AgAuSn (space group F-43m, no. 216) | PBEsol | bulk modulus B0: 90 GPa
Sr4ZnIn (space group P4/mmm), +2.4% uniaxial strain along [001], other dimensions held | r2SCAN (remark: without LO-TO splitting) | top zone-centre optical mode: 107 1/cm
NaCuC2 (space group P4/mmm), -1% biaxial strain in the (110) plane | PBEsol (remark: doubtful) | static relative permittivity: 7
Ca2CdSO6 (space group R-3, no. 148) | PBEsol | polycrystalline transverse sound velocity: 2.846 km/s | Debye temperature derived from elastic moduli: 428.8 K
ZnRuGa (space group Cmcm, no. 63) | HSEsol | computed band gap Eg: 0.0 eV
Ba2AgAs (space group R-3m, no. 166), at the lattice parameters of Ba2AgP | r2SCAN | computed minimum direct band gap: 0.847 eV
LiAgCl2 (space group I-42d) | HSE06+BSE | binding energy E_bind of the lowest momentum-direct exciton: 0.981 eV | EX (lowest bright state): 3.140 eV | n(589 nm) with excitonic effects: 1.833
Y2Rh3Si (space group R-3m, no. 166) | HSE06 | computed band gap Eg: 0.0 eV
TaPt (space group P4/nmm, no. 129), +3% biaxial strain parallel to (100), zero out-of-plane strain | r2SCAN | DOS within ~0.2 eV of EF: 0.441 states/eV per atom | average Fermi velocity: 5.945 10⁵ m/s | strain energy per atom: 45.60 meV/atom | average in-plane stress (tensile positive): 13.48 GPa
Mg4SSe2Te (space group P-4m2, no. 115) | EV93 (remark: doubtful) | hole effective mass (harmonic mean over directions): 0.749 mₑ
PbLaZnNbO6 (space group R3) | r2SCAN | static relative permittivity: 44
Ba4O3 (space group P-43m, no. 215), +2.4% isotropic strain within the (111) plane | mBEEF | strain energy per atom: 5.159 meV/atom | average in-plane stress (tensile positive): 1.192 GPa
CmPd2 (space group Fd-3m, no. 227) | optB86b-vdW (remark: not the ground state) | DOS within ~0.2 eV of EF: 0.407 states/eV per atom | spin polarization around the Fermi energy: 6.01 % | maximum site-projected spin moment: 6.709 μB
Sr2Ir2GaSn (space group P4mm, no. 99) | PBEsol | mean atomic volume: 24 Å³ per atom
LiIn2SbS2 (space group I-4m2, no. 119), at the lattice parameters of LiIn2AsS2 | r2SCAN | average distance from each atom to its closest neighbor: 2.468 angstrom | mean bond length between the Sb site and its 4 nearest neighbours: 2.719 angstrom
Cu2CdGeTe4 (space group I-42m), +1.6% uniaxial strain along [001] | HSE06 | computed minimum direct band gap: 0.716 eV | strain energy per atom: 0.883 meV/atom | longitudinal stress in uniaxial tension (+) or compression (−): 0.621 GPa
ScHgZnAl (space group F-43m, no. 216) | HSE06 (remark: without LO-TO splitting) | top zone-centre optical mode: 195 1/cm
gallium orthotantalate (GaTaO4) (space group Cmmm, no. 65), under uniaxial strain of +1% in the [010] direction | vdW-DF2 | mean atomic volume: 12 Å³ per atom
MgMoN2 (space group P63/mmc), +2% uniaxial strain along [0001], other dimensions held | PET-OMat-S (machine-learned potential) | strain energy per atom: 5.441 meV/atom | longitudinal stress in uniaxial tension (+) or compression (−): 8.911 GPa
lithium hydroselenide (LiHSe) (space group Cc, no. 9) | PET-OMat-S (machine-learned potential) | mean atomic volume: 19 Å³ per atom
Sn3Si5GeC3 (space group Cm, no. 8), +1.5% isotropic strain within the (001) plane | HSE06 | mean atomic volume: 19 Å³ per atom
Hf2Ta3Pt (space group R-3m, no. 166) | HSE06 | lowest zone-centre optic mode frequency (negative when imaginary): 82.53 1/cm
LaLu2Ga2 (space group I4/mmm) | r2SCAN (remark: without LO-TO splitting) | top zone-centre optical mode: 217 1/cm
SnHgS2 (space group P-3m1, no. 164) | PBEsol | lowest zone-centre optic mode frequency (negative when imaginary): 14.09 1/cm